Crystal & System & Theory & Remark & Binding energy of occupied level 2 counted down from the HOMO, degenerate levels counted once [eV] & Binding energy of occupied level 3 counted down from the HOMO, degenerate levels counted once [eV] & Binding energy of occupied level 4 counted down from the HOMO, degenerate levels counted once [eV] & Binding energy of occupied level 5 counted down from the HOMO, degenerate levels counted once [eV] & Binding energy of occupied level 6 counted down from the HOMO, degenerate levels counted once [eV] & Binding energy of occupied level 7 counted down from the HOMO, degenerate levels counted once [eV] \\
\hline
gaseous SnCl2(NMe2)2 & name: dichlorobis(dimethylamido)tin & G0W0@ωB97X-D3(BJ)//ωB97X-D3(BJ) & not checked against measurements & 9.1 & 11.5 & 11.5 & 11.8 & 12.3 & 12.7 \\
gaseous Mg(NH2)(NHtBu) & name: amido(tert-butylamido)magnesium & G0W0@ωB97X-D3(BJ)//ωB97X-D3(BJ) & not checked against measurements & 8.7 & 10.8 & 11.9 & 12.4 & 13.0 & 13.1 \\
gaseous TeMeCl & name: chloro(methyl)tellurium & G0W0@ωB97X-D3(BJ)//ωB97X-D3(BJ) & not checked against measurements & 10.9 & 12.0 & 12.3 & 13.0 & 15.2 & 19.1 \\
gaseous AlH2(NEt2) & name: (diethylamido)dihydridoaluminium & G0W0@ωB97X-D3(BJ)//ωB97X-D3(BJ) & not checked against measurements & 11.1 & 11.3 & 12.4 & 12.6 & 13.2 & 13.9 \\
gaseous SnMe3(SiCl3) & name: trimethyl(trichlorosilyl)tin & G0W0@ωB97X-D3(BJ)//ωB97X-D3(BJ) & not checked against measurements & 10.5 & 11.6 & 11.9 & 12.6 & 13.2 & 14.1 \\
gaseous In(OiPr) & name: isopropoxoindium & G0W0@ωB97X-D3(BJ)//ωB97X-D3(BJ) & not checked against measurements & 9.2 & 10.4 & 12.5 & 13.4 & 13.7 & 14.6 \\
gaseous Al(iBu)Cl2 & name: dichloro(isobutyl)aluminium & G0W0@ωB97X-D3(BJ)//ωB97X-D3(BJ) & not checked against measurements & 11.7 & 12.0 & 12.1 & 12.3 & 12.5 & 13.1 \\
gaseous Mg(CF3)2 & name: bis(trifluoromethyl)magnesium & G0W0@ωB97X-D3(BJ)//ωB97X-D3(BJ) & not checked against measurements & 12.0 & 14.8 & 15.3 & 16.4 & 18.7 & 19.4 \\